First-principles data

Within r2SCAN+rVV10, the band of the antisymmetric C-H stretch of CH2 bonded to C and N (mixed with the antisymmetric C-H stretch of CH3 bonded to N; the higher in wavenumber of 2 such; one mode per cell) at the reacting site after the step O-H* + Hf(NEtMe)4 → O-Hf(NEtMe)3* + HNEtMe on OH/H-terminated Si(100)-(2×1) (one of each per dimer, all OH on the same side of the dimer row) (in-plane cell area of 1.2 nm²) (remark: the product may have lower forms) is found to have a harmonic vibrational wavenumber ν̃ of 2997 1/cm, an anharmonicity-corrected wavenumber (Morse model) of 2864 1/cm and a harmonic frequency of the deuterated isotopologue (D replacing H) of 2221 1/cm.